DFT results

| Crystal | Symmetry | Case | Functional | Result |
|---|---|---|---|---|
| AuGaS2 | P-6m2 | on the lattice of AuGaSe2 | PBE+D3(BJ) | average nearest-neighbor distance 2.479 Å; first-shell ⟨d⟩ at the S site 2.560 Å |
| gallium nitride | - | isolated sheet | GGA-PBEsol | average nearest-neighbor distance 1.838 Å; z_max − z_min of the atomic positions 0.000 Å; cell parameter a 3.184 Å; mean bond length between the Ga site and its 3 nearest neighbours 1.838 Å |
| HfZr2N3 | P2/m | +1.5% biaxial strain in the (001) plane, other dimensions held | GGA-PBE | average nearest-neighbor distance 2.295 Å; minimum first-shell distance around N 2.273 Å; distance from N to its farthest first-shell neighbor 2.355 Å |
| ordered Hf0.5Zr0.5O2 | I41/a | +3% (001) biaxial strain, out-of-plane dimension fixed | r²SCAN | average nearest-neighbor distance 2.071 Å; minimum first-shell distance around Hf 2.061 Å; distance from Hf to its farthest first-shell neighbor 2.061 Å |